Calculated properties

| compound | space group | theory | result |
|---|---|---|---|
| C15H13Cl3EuN3O | P-1, #2 | r2SCAN+rVV10 | number of 2p electrons per nitrogen atom in filled states 3.6; occupied N 2p band centre relative to the VBM -4.02 eV; number of 1s electrons per hydrogen atom in filled states 0.6; occupied H 1s band centre relative to the VBM -5.86 eV; number of 5d electrons per europium atom in filled states 1.3; occupied Eu 5d band centre relative to the VBM -2.18 eV |
| Cr2VS4 | Cm, #8 | DFT-r2SCAN | number of 3d electrons per chromium atom in filled states 4.8; occupied Cr 3d band centre relative to the VBM -2.98 eV; number of 3d electrons per vanadium atom in filled states 3.8; occupied V 3d band centre relative to the VBM -1.58 eV; number of 3p electrons per sulfur atom in filled states 4.7; occupied S 3p band centre relative to the VBM -4.01 eV |
| Ag2Hf(BO3)2 | C2/m | DFT-r2SCAN | number of 2p electrons per oxygen atom in filled states 5.0; occupied O 2p band centre relative to the VBM -3.51 eV |
| Ba6Mn5O16 | Cmce | r2SCAN+U | number of 5p electrons per barium atom in filled states 5.9; occupied Ba 5p band centre relative to the VBM -10.67 eV; number of 3d electrons per manganese atom in filled states 4.8; occupied Mn 3d band centre relative to the VBM -3.66 eV; number of 2p electrons per oxygen atom in filled states 5.1; occupied O 2p band centre relative to the VBM -2.19 eV |
| Nb2PdSe4S2 | C2/m | r2SCAN+rVV10 | number of 4d electrons per palladium atom in filled states 8.9; Pd 4d-band center vs. EF (occupied states) -3.43 eV; number of 4d electrons per niobium atom in filled states 4.0; number of 4p electrons per selenium atom in filled states 4.3; Se 4p-band center vs. EF (occupied states) -3.14 eV; number of 3p electrons per sulfur atom in filled states 4.4 |
| CdSbO2I | P21/m, #11 | DFT-r2SCAN | number of 4d electrons per cadmium atom in filled states 10; occupied Cd 4d band centre relative to the VBM -8.16 eV; number of 5s electrons per antimony atom in filled states 1.6; occupied Sb 5s band centre relative to the VBM -6.83 eV; number of 5p electrons per antimony atom in filled states 1.6; occupied Sb 5p band centre relative to the VBM -4.18 eV |
| rhombohedral BaCeO3 | R-3c | DFT-r2SCAN | number of 5p electrons per barium atom in filled states 5.9; occupied Ba 5p band centre relative to the VBM -10.81 eV; number of 5d electrons per cerium atom in filled states 1.5; occupied Ce 5d band centre relative to the VBM -2.22 eV; number of 4f electrons per cerium atom in filled states 0.9; occupied Ce 4f band centre relative to the VBM -0.93 eV |
| La4GaTeSe2 | P2/m | r2SCAN+rVV10 | number of 5d electrons per lanthanum atom in filled states 2.1; La 5d-band center vs. EF (occupied states) -2.63 eV; number of 4f electrons per lanthanum atom in filled states 0.2; La 4f-band center vs. EF (occupied states) -2.11 eV; number of 4s electrons per gallium atom in filled states 1.2; Ga 4s-band center vs. EF (occupied states) -5.54 eV |
| KTlPaCl6 | P-31c | r2SCAN+rVV10 | number of 5f electrons per protactinium atom in filled states 1.8; occupied Pa 5f band centre relative to the VBM -1.59 eV; number of 3p electrons per chlorine atom in filled states 5.4; occupied Cl 3p band centre relative to the VBM -4.05 eV |
| Ag2NiO2 | C2/m, #12 | DFT-r2SCAN | number of 4d electrons per silver atom in filled states 9.8; Ag 4d-band center vs. EF (occupied states) -4.21 eV; number of 3d electrons per nickel atom in filled states 8.1; Ni 3d-band center vs. EF (occupied states) -2.89 eV; number of 2p electrons per oxygen atom in filled states 5.0; O 2p-band center vs. EF (occupied states) -4.44 eV |
| Sc3MnRh4 | P4/mmm | DFT-r2SCAN | number of 3d electrons per scandium atom in filled states 1.8; Sc 3d-band center vs. EF (occupied states) -2.52 eV; number of 3d electrons per manganese atom in filled states 5.5; Mn 3d-band center vs. EF (occupied states) -2.71 eV; number of 4d electrons per rhodium atom in filled states 8.5; Rh 4d-band center vs. EF (occupied states) -2.63 eV |
| ordered V3Ga0.5Al0.5 | Amm2, #38 | DFT-r2SCAN | number of 3d electrons per vanadium atom in filled states 4.0; V 3d-band center vs. EF (occupied states) -1.46 eV; number of 4s electrons per gallium atom in filled states 1.2; Ga 4s-band center vs. EF (occupied states) -7.15 eV; number of 4p electrons per gallium atom in filled states 2.7; Ga 4p-band center vs. EF (occupied states) -2.80 eV |
| Ce2OsPt3Si4 | P-4m2, #115 | DFT-r2SCAN | number of 5d electrons per cerium atom in filled states 2.4; Ce 5d-band center vs. EF (occupied states) -3.04 eV; number of 4f electrons per cerium atom in filled states 1.1; Ce 4f-band center vs. EF (occupied states) -0.55 eV; number of 5d electrons per osmium atom in filled states 7.2; Os 5d-band center vs. EF (occupied states) -2.84 eV |
| Ti3PtC | Cmcm, #63 | DFT-r2SCAN | number of 3d electrons per titanium atom in filled states 2.8; Ti 3d-band center vs. EF (occupied states) -2.12 eV; number of 5d electrons per platinum atom in filled states 8.9; Pt 5d-band center vs. EF (occupied states) -4.10 eV; number of 2p electrons per carbon atom in filled states 3.4; C 2p-band center vs. EF (occupied states) -3.41 eV |
| IrB | P4/nmm | DFT-r2SCAN | number of 5d electrons per iridium atom in filled states 7.7; Ir 5d-band center vs. EF (occupied states) -4.03 eV; number of 2p electrons per boron atom in filled states 2.4; B 2p-band center vs. EF (occupied states) -6.18 eV |
| AgZn5Ga2 | I4/mmm | DFT-r2SCAN | number of 4d electrons per silver atom in filled states 9.8; Ag 4d-band center vs. EF (occupied states) -5.47 eV; number of 3d electrons per zinc atom in filled states 10; Zn 3d-band center vs. EF (occupied states) -7.82 eV; number of 4s electrons per gallium atom in filled states 1.4; Ga 4s-band center vs. EF (occupied states) -6.52 eV |
| Pt5CuAg2 | I4/mmm, #139 | DFT-r2SCAN | number of 5d electrons per platinum atom in filled states 9.0; Pt 5d-band center vs. EF (occupied states) -3.14 eV; number of 3d electrons per copper atom in filled states 9.8; Cu 3d-band center vs. EF (occupied states) -2.22 eV; number of 4d electrons per silver atom in filled states 9.8; Ag 4d-band center vs. EF (occupied states) -4.43 eV |
| ordered LaSb0.5As0.25P0.25 | P2/m, #10 | r2SCAN+rVV10 | number of 5d electrons per lanthanum atom in filled states 1.9; number of 4f electrons per lanthanum atom in filled states 0.2; La 4f-band center vs. EF (occupied states) -1.22 eV; number of 5s electrons per antimony atom in filled states 1.5; Sb 5s-band center vs. EF (occupied states) -8.30 eV; number of 5p electrons per antimony atom in filled states 3.8 |
| ScTiRuIr | F-43m, #216 | DFT-r2SCAN | number of 3d electrons per scandium atom in filled states 1.9; Sc 3d-band center vs. EF (occupied states) -3.12 eV; number of 3d electrons per titanium atom in filled states 2.7; Ti 3d-band center vs. EF (occupied states) -2.88 eV; number of 4d electrons per ruthenium atom in filled states 7.5; Ru 4d-band center vs. EF (occupied states) -2.80 eV |
| Cs2Bi2SnS6 | C2/m, #12 | r2SCAN+rVV10 | number of 5p electrons per cesium atom in filled states 6.0; occupied Cs 5p band centre relative to the VBM -8.38 eV; number of 6s electrons per bismuth atom in filled states 2.0; occupied Bi 6s band centre relative to the VBM -9.66 eV; number of 6p electrons per bismuth atom in filled states 2.2; number of 5s electrons per tin atom in filled states 1.2 |
| CaGeIrO6 | P-31c | DFT-r2SCAN | number of 4s electrons per germanium atom in filled states 0.6; occupied Ge 4s band centre relative to the VBM -7.56 eV; number of 4p electrons per germanium atom in filled states 0.9; occupied Ge 4p band centre relative to the VBM -5.07 eV; number of 5d electrons per iridium atom in filled states 6.0; occupied Ir 5d band centre relative to the VBM -4.80 eV |
| TiTaO4 | I41md, #109 | r2SCAN+U | number of 3d electrons per titanium atom in filled states 2.1; occupied Ti 3d band centre relative to the VBM -3.14 eV; number of 5d electrons per tantalum atom in filled states 2.3; occupied Ta 5d band centre relative to the VBM -6.23 eV; number of 2p electrons per oxygen atom in filled states 4.9; occupied O 2p band centre relative to the VBM -4.84 eV |
| Bi2MoO6 | P42/mnm, #136 | DFT-r2SCAN | number of 6s electrons per bismuth atom in filled states 1.8; occupied Bi 6s band centre relative to the VBM -8.56 eV; number of 6p electrons per bismuth atom in filled states 1.2; occupied Bi 6p band centre relative to the VBM -4.60 eV; number of 4d electrons per molybdenum atom in filled states 3.4; occupied Mo 4d band centre relative to the VBM -4.92 eV |
| Y3SbO7 | Cmcm, #63 | DFT-r2SCAN | number of 2p electrons per oxygen atom in filled states 5.0; occupied O 2p band centre relative to the VBM -2.14 eV |